Calculated properties

CoS6Ta2 (space group P2_1/m, No. 11) | r²SCAN+rVV10 | density: 6.03 g/cm³ | energy above competing phases: -1 meV/atom | cohesive energy: 5.44 eV/atom
ErH2(BH4) (space group Pmmn) | r²SCAN+rVV10 | density: 4.59 g/cm³ | energy above competing phases: 37 meV/atom